With AM05, we obtain for ZrTiPd2Si2 (zirconium titanium palladium silicide) in R3m, #160 ((11-20) plane strained biaxially by +1.6%) (remark: doubtful) an effective mass of electrons of 1.00 mₑ. Calculations on In3GaAl3P7 in R3m (+1% biaxial strain in the (0001) plane) with r2SCAN meta-GGA yield an effective mass of electrons of 0.17 mₑ. With r2SCAN meta-GGA, we obtain for Sr4MgS5 in I4/mmm an effective mass of electrons of 0.45 mₑ. With r2SCAN meta-GGA, we obtain for KH2PO3Te in Cm, #8 an effective mass of electrons of 0.68 mₑ. Calculations on C3H12AlN in R3m, #160 with mTASK yield an effective mass of electrons of 1.17 mₑ. With AM05, we obtain for HfZr2SiO8 in Pmmn (remark: doubtful) an effective mass of electrons of 1.00 mₑ. Calculations on Cl in I-43m, #217 with HSE06+D3 yield an effective mass of electrons of 1.11 mₑ. With DFT (PBEsol), we obtain for wolframite InTaO4 (biaxially strained by +2% in the (010) plane, cell otherwise fixed) an effective mass of electrons of 1.01 mₑ. With GLLB-SC, we obtain for ZrSnS2Se2 in P3m1 (-2.4% biaxial strain in the (0001) plane) an effective mass of electrons of 0.43 mₑ. Calculations on SiP2O6F2 in P-3, #147 ((0001) plane strained biaxially by -0.75%) with rev-vdW-DF2 yield an effective mass of electrons of 0.56 mₑ. Calculations on Cd3Zn3S2Se4 in P3m1, #156 with r2SCAN meta-GGA yield an effective mass of electrons of 0.13 mₑ. With DFT (PBEsol), we obtain for Na3CaYS4 (sodium calcium yttrium sulfide) in P-43m, #215 an effective mass of electrons of 0.56 mₑ. Calculations on B4NP2As in Pmm2, #25 with DFT-LDA yield an effective mass of electrons of 0.30 mₑ. Calculations on Zn5In2S8 (zinc indium sulfide) in I-4m2, #119 with DFT (PBEsol) yield an effective mass of electrons of 0.17 mₑ. Calculations on Sn2H2Cl4 in P21/c with PBEsol+D3(BJ) yield an effective mass of electrons of 1.64 mₑ. Calculations on SrAg2SiS3Se in P1 with HSE12 yield an effective mass of electrons of 0.26 mₑ. Calculations on Ba3CaHf2Se8 (barium calcium hafnium selenide) in P-3m1, #164 with TPSS yield an effective mass of electrons of 0.43 mₑ. Calculations on Ti3Pt3Ge2Si in Imm2, #44 ((001) plane strained biaxially by -1.6%) with DFT (PBEsol) (remark: doubtful) yield an effective mass of electrons of 0.48 mₑ. Calculations on half-Heusler TiPtGe in F-43m with DFT (PBEsol) yield an effective mass of electrons of 0.54 mₑ. With DFT-LDA, we obtain for InGaMgO4 (indium gallium magnesium oxide) in R3m, #160 an effective mass of electrons of 0.24 mₑ. Calculations on wolframite-type ScTaO4 in P2/c (+2.4% uniaxial strain along [010], other dimensions held) with SCAN (remark: doubtful) yield an effective mass of electrons of 1.65 mₑ. With DFT (PBEsol), we obtain for ZnTlN3O6 in R3, #146 (lattice parameters set to CdTlN3O6 values) (remark: doubtful) an effective mass of electrons of 4.18 mₑ. Calculations on 2H-YCuO2 in P63/mmc, #194 ((10-10) plane strained biaxially by -2.4%) with DFT (PBEsol) yield an effective mass of electrons of 0.68 mₑ. Calculations on C12H10Cl2HgN2O4 in P-1, #2 with r2SCAN+D3(BJ)-ATM yield an effective mass of electrons of 5.61 mₑ. With DFT (PBEsol), we obtain for PbHg3TeSe3 in Cm, #8 an effective mass of electrons of 0.17 mₑ. With MS1, we obtain for Ag4SiGeS6 in Cm, #8 (at 4 GPa) an effective mass of electrons of 0.28 mₑ. With r2SCAN meta-GGA, we obtain for Sr2Ta2O7 (strontium tantalum oxide) in Cmc21, #36 ([010] axis strained uniaxially by +1.5%) an effective mass of electrons of 0.73 mₑ. With r2SCAN meta-GGA, we obtain for YCrO3 (yttrium chromium oxide) in Pnma, #62 (remark: not the ground state; doubtful: the result may have an error that comes from the set-up or the analysis) an effective mass of electrons of 1.58 mₑ. With rev-vdW-DF2, we obtain for W3Se3S2Te in Cm, #8 (shear strain of +6.75% between the [100] and [010] directions) an effective mass of electrons of 0.62 mₑ. Calculations on C8H32B6CrO2 in P21/c (at 3 GPa) with HSE06 hybrid DFT (remark: not the ground state; doubtful: the run may have ended in a false, metastable or unconverged electronic or spin state) yield an effective mass of electrons of 5.30 mₑ. Calculations on SiO2 in P212121, #19 ((001) plane strained biaxially by +0.5%) with DFT (PBEsol) yield an effective mass of electrons of 0.55 mₑ. Measurements on SiO2 (amorphous) find an electron mass of 0.5 m_e (film, tunnelling effective mass, thermally grown thin oxide, Fowler-Nordheim tunnelling). With r2SCAN+D3(BJ), we obtain for C3H5AuClN in P21/m, #11 (at 2 GPa) an effective mass of electrons of 1.89 mₑ.